{"formula": "LaPd₂Al₂", "sg": "#129", "case": "ε_biax = +1.5% in the (001) plane, all other strains zero", "xc": "optPBE-vdW", "density of states within about 0.2 eV of the Fermi level [states/eV per atom]": 0.714, "energy relative to the unstrained cell [meV/atom]": 5.072, "mean in-plane stress, positive in tension [GPa]": 2.666}
{"formula": "CrZn₃", "sg": "#139", "xc": "r2SCAN+rVV10", "density of states within about 0.2 eV of the Fermi level [states/eV per atom]": 0.417, "spin polarisation near the Fermi level [%]": -16.25, "largest spin moment on one atom [μB]": 3.484}
{"formula": "BaRh₂O₆", "sg": "#162", "xc": "PBEsol+SOC", "density of states within about 0.2 eV of the Fermi level [states/eV per atom]": 0.644}
{"formula": "La₃NiGa₅", "sg": "#189", "xc": "r²SCAN", "density of states within about 0.2 eV of the Fermi level [states/eV per atom]": 0.556}
{"formula": "MoCu₅", "sg": "#65", "case": "at the lattice parameters of MoIr₅", "xc": "LDA", "density of states within about 0.2 eV of the Fermi level [states/eV per atom]": 1.140}
{"formula": "HfTiRh6", "sg": "P4/mmm", "case": "+1.2% biaxial strain in the (001) plane", "xc": "PBEsol", "density of states within about 0.2 eV of the Fermi level [states/eV per atom]": 0.938, "energy relative to the unstrained cell [meV/atom]": 4.704, "mean in-plane stress, positive in tension [GPa]": 4.253}
{"formula": "VAu3", "sg": "I4/mmm", "xc": "HSEsol", "remark": "not the ground state", "density of states within about 0.2 eV of the Fermi level [states/eV per atom]": 0.357, "spin polarisation near the Fermi level [%]": 8.84, "largest spin moment on one atom [μB]": 2.549}
{"formula": "CrRh₆Ag", "sg": "#123", "xc": "WC", "density of states within about 0.2 eV of the Fermi level [states/eV per atom]": 1.055, "spin polarisation near the Fermi level [%]": 12.55, "largest spin moment on one atom [μB]": 0.840}
{"formula": "MoRh₂Pt", "sg": "#25", "xc": "PBEsol", "density of states within about 0.2 eV of the Fermi level [states/eV per atom]": 1.039, "mean Fermi velocity [10⁵ m/s]": 3.528}
{"formula": "Nb₆WPd", "sg": "#139", "xc": "r²SCAN", "density of states within about 0.2 eV of the Fermi level [states/eV per atom]": 0.726, "shear modulus (Hill average) [GPa]": 66.26, "Young's modulus (Hill average) [GPa]": 178.9, "elastic constant C11 [GPa]": 295.2, "elastic constant C12 [GPa]": 161.1, "elastic constant C13 [GPa]": 147.6}
{"formula": "Ru3Ni7", "sg": "C2/m", "case": "on the lattice of Fe3Ni7", "xc": "r²SCAN", "remark": "doubtful: a control may not isolate what it is meant to, or may not be quite as described", "density of states within about 0.2 eV of the Fermi level [states/eV per atom]": 1.514}
{"formula": "CoPtNiSi₃", "sg": "#25", "xc": "PBEsol", "density of states within about 0.2 eV of the Fermi level [states/eV per atom]": 0.548}
{"formula": "Ta₃MoW₂C₃", "sg": "#156", "xc": "HSE06", "density of states within about 0.2 eV of the Fermi level [states/eV per atom]": 0.254}
{"formula": "Pd₅NiGe₄", "sg": "#6", "case": "+1.5% [100] uniaxial strain", "xc": "PBEsol", "density of states within about 0.2 eV of the Fermi level [states/eV per atom]": 0.220, "energy relative to the unstrained cell [meV/atom]": 0.776, "uniaxial stress, positive in tension [GPa]": 1.217}
{"formula": "KIn6", "sg": "Pm-3m", "xc": "LDA", "density of states within about 0.2 eV of the Fermi level [states/eV per atom]": 0.426, "elastic constant C11 [GPa]": 53.45, "elastic constant C12 [GPa]": 7.56, "elastic constant C44 [GPa]": -2.57}
{"formula": "NbWCr₂", "sg": "#225", "xc": "optB86b-vdW", "density of states within about 0.2 eV of the Fermi level [states/eV per atom]": 0.636, "mean Fermi velocity [10⁵ m/s]": 5.055}